Calculated properties

compound; space group; system; theory; theoretical widest gap in the density of states around E_F [eV]; theoretical energy of the lowest unoccupied state relative to the highest occupied state [eV]
monoclinic AlGa₃P₂As₂; #6; -; revTPSS; 1.386; 1.386
hexagonal MoN₂; #187; vanadium at the molybdenum position, 1 in every 12 substituted; r²SCAN+rVV10; 1.020; 0.000